Within DFT (PBEsol), Ti6CuGa2 in P-62m is found to have an E_form of -0.28 eV atom⁻¹.
Cr3NbTi2N6 in P3m1 was studied in r2SCAN meta-GGA, where its net magnetization equals 0.63 μB/atom.
C6H6BFO2 in P21/c ((010) biaxial strain, ε = +2%) was studied in rVV10, where its theoretical Eg equals 3.71 eV.
C13H17Cl2N5O2Pt in P-1 was studied in DFT-LDA, where its theoretical minimum direct band gap equals 1.409 eV.
Ba2PdHg3Ga4 in P-4m2 was studied in r2SCAN meta-GGA, where its electronic DOS in a window of about ±0.2 eV centered on the Fermi energy equals 0.431 states/eV per atom.
Tl2HgSnS4 in C2 was studied in r2SCAN meta-GGA, where its average distance from the Tl site to the atoms in its nearest-neighbour shell equals 3.355 Å.
Within PBEsol+DMFT, MgV2O5 in Cmcm (under 3 GPa pressure) is found to have a theoretical Eg of 1.09 eV.
Ga2TeS in P-6m2 (P3m1 chemical order, 0% hetero-pairs) was studied in HSE06+D3, where its energy difference ΔE with respect to the P-3m1 arrangement having 0% dissimilar-atom pairs equals -0.421 meV atom⁻¹.